{"compound": "CH3O3PSn (tin(II) methylphosphonate)", "space_group": "P2_1/c", "system": "(010) surface plane, top layer H, then H and C, from the bulk band edges", "method": "r²SCAN+rVV10", "ionization potential [eV]": 5.85}
{"compound": "K2Te3 (dipotassium tritelluride)", "space_group": "Pnma", "system": "point defect V_Te, multiplicity 4, Wyckoff letter c, fractional position 0.24, 0.25, 0.79", "method": "HSE06", "(0/2-) thermodynamic transition level above the valence band edge [eV]": 1.15, "(0/2-) thermodynamic transition level below the conduction band edge [eV]": 0.12}
{"compound": "LaPd6Ga4 intermetallic", "space_group": "P-6m2", "system": "(20-21) surface plane, top layer PdGa, then Pd", "method": "r2SCAN", "work function [eV]": 4.26}
{"compound": "Sr2Ni3CuSi2 (strontium nickel copper silicide)", "space_group": "P3m1", "system": "(10-10) surface plane, top layer half a plane of SrNi2, then SrNiCu", "method": "r2SCAN", "work function [eV]": 3.09}
{"compound": "Cd3MnCl8 (cadmium manganese chloride)", "space_group": "R-3m", "method": "r²SCAN+U+rVV10", "cell volume per atom [Å^3/atom]": 24.2}
{"compound": "RhGeTe3", "space_group": "R-3", "system": "point defect V_Te, under the most favorable growth conditions for the defect", "method": "r²SCAN+rVV10 with HSE06 band edges", "E_form at the VBM (q = 0) [eV]": 1.97, "E_form at the VBM (q = -1) [eV]": 2.52, "E_form at the VBM (q = -2) [eV]": 3.61}
{"compound": "B4 zinc monoxide", "system": "S_O–Li_i center", "method": "HSE06", "remark": "the host may rearrange around S_O(+2)", "binding energy of the complex (Fermi level at the valence band maximum, positive if bound) [eV]": -0.02}
{"compound": "Y6C3S2", "space_group": "C2/m", "system": "(10-1) surface plane, top layer 3 Y, then C3S2", "method": "r2SCAN", "direction-averaged surface stress (tensile positive) [N/m]": 1.5}
{"compound": "BeCdGe2P4", "space_group": "I-4", "system": "point defect V_Be", "method": "r²SCAN with HSE06 band edges", "remark": "further charges may be stable", "unpaired electron number in the q = +1 state": 1, "unpaired electron number in the q = 0 state": 0.00, "unpaired electron number in the q = -2 state": 0.00}
{"compound": "NH4CsF2", "space_group": "Pnma", "method": "r²SCAN with HSE06 band edges", "remark": "only lower bounds", "p-type doping limit above the VBM [eV]": 3.95, "n-type doping limit (E_CBM − E_F) [eV]": 2.00}
{"compound": "KNbF6", "space_group": "P42/mcm", "system": "(102) surface, ending in F over F and F, from the bulk band edges", "method": "HSE06", "ionization potential [eV]": 11.18}
{"compound": "trirutile Ta2VO6", "system": "(001) surface plane, top layer half a plane of VO2, then TaO2, from the bulk band edges", "method": "r²SCAN+U", "EA [eV]": 3.39}
{"compound": "BaGe2O5 (barium digermanate)", "space_group": "Cmce", "system": "point defect La_Ba", "method": "HSE06", "(+/0) thermodynamic transition level above the valence band edge [eV]": 3.88, "(+/0) thermodynamic transition level below the conduction band edge [eV]": 0.02}
{"compound": "LaCu0.875Al0.125O3", "space_group": "R-3c", "system": "randomly mixed alloy", "method": "r2SCAN", "cell volume per atom [Å^3/atom]": 11.4}
{"compound": "ZnGaON", "space_group": "Pca21", "system": "Ga on Zn's site, in equilibrium with the phases into which the crystal would decompose", "method": "r²SCAN with HSE06 band edges", "E_form at the VBM (q = +1) [eV]": -1.91, "E_form at the VBM (q = 0) [eV]": 0.74}
{"compound": "antifluorite dipotassium telluride", "system": "(111) surface plane, top layer K, then Te, from the bulk band edges", "method": "HSE06", "ionization potential [eV]": 4.04}
{"compound": "cubic boron monoarsenide", "space_group": "F-43m", "system": "As_B–As_B center", "method": "r2SCAN", "(3+/2+) thermodynamic transition level above the valence band edge [eV]": 0.04, "(2+/+) thermodynamic transition level above the valence band edge [eV]": 0.42, "(+/0) thermodynamic transition level above the valence band edge [eV]": 0.71}
{"compound": "BaZn3ScGaO7", "space_group": "P6_3mc", "system": "(10-10) surface plane, top layer 2 O, then BaZnScO, from the bulk band edges", "method": "HSE06", "ionization potential [eV]": 6.45}
{"compound": "TlHCO2 (thallous formate)", "space_group": "Pnna", "system": "point defect K_Tl, in equilibrium with the host's decomposition products", "method": "r²SCAN with HSE06 band edges", "remark": "further charges may be stable", "E_form at the VBM (q = 0) [eV]": 0.37}
{"compound": "orthorhombic dichromium boride", "system": "(010) surface plane, top layer Cr, then Cr2B2", "method": "r2SCAN", "direction-averaged surface stress (tensile positive) [N/m]": -2.0}
{"compound": "zinc-blende Si0.5Ge0.5", "space_group": "F-43m", "system": "P_Ge–F_i center, ordered alloy", "method": "HSE06", "remark": "F_i can rearrange into a lower defect", "binding energy of the complex (Fermi level in the middle of the gap, positive if bound) [eV]": 0.61, "binding energy of the complex (Fermi level at the conduction band minimum, positive if bound) [eV]": 0.61, "binding energy of the complex (neutral defects, positive if bound) [eV]": 1.71}
{"compound": "2H-copper scandium oxide", "space_group": "P6_3/mmc", "system": "point defect N_O", "method": "r²SCAN with HSE06 band edges", "remark": "further charges may be stable", "unpaired electron number in the q = 0 state": 1, "unpaired electron number in the q = -1 state": 0.00}
{"compound": "Sr3TeS2", "space_group": "Immm", "system": "point defect La_Sr, site multiplicity 4, Wyckoff letter i, coordinates 0, 0, 0.32", "method": "r²SCAN+rVV10 with HSE06 band edges", "(+/0) thermodynamic transition level above the valence band edge [eV]": 2.56, "(+/0) thermodynamic transition level below the conduction band edge [eV]": 0.08}
{"compound": "RbLiHfS3", "space_group": "Cmcm", "system": "interstitial H", "method": "HSE06", "(+/-) thermodynamic transition level above the valence band edge [eV]": 2.01, "(+/-) thermodynamic transition level below the conduction band edge [eV]": 0.50}